Computed values

(101) face of α-cristobalite (SiO<sub>2</sub>) bearing 4.9 single silanols (≡Si–OH) per square nanometre, reaction Sn-O-H* + SiCl4 → Sn-O-SiCl3* + HCl (next cycle's ligand exchange; following O-H* + SnCl4 → O-SnCl3* + HCl and then O-SnCl3* + H2O → O-SnCl2(OH)* + HCl and then O-SnCl2(OH)* + H2O → O-SnCl(OH)2* + HCl and then O-SnCl(OH)2* + H2O → O-Sn(OH)3* + HCl; the grafted Sn is bonded to one O and one OH of the surface), cell area 1.63 nm²
functional: r2SCAN+rVV10
remark: this method missed its lab check on barriers; a higher saddle may lie on the way; the starting surface has a lower form
reaction barrier with respect to the adsorbed initial state: 0.42 eV
energy of the transition state with respect to the infinitely separated reactants: -0.11 eV
reverse energy barrier from the product state before desorption: 0.80 eV
overall E<sub>a</sub> (max. rise from any state to a later state, incl. desorption): 0.42 eV